When conduction-band electrons in tetragonal ZnInGaSe4 [I-4] is calculated with r²SCAN + SOC, the S at carrier concentration 1e+18 cm⁻³ and T = 300 K is -256 μV K⁻¹, the S at carrier concentration 1e+19 cm⁻³ and T = 300 K is -96 μV K⁻¹ and the S at carrier concentration 1e+20 cm⁻³ and T = 300 K is -26 μV K⁻¹. We ran r²SCAN+rVV10 on β-KBiSe2 and found that its energy above the convex hull is 0.0 meV per atom, its cohesive energy is 3.15 eV per atom, its theoretical density is 5.63 g/cc and its ΔEf with SOC is -0.851 eV per atom.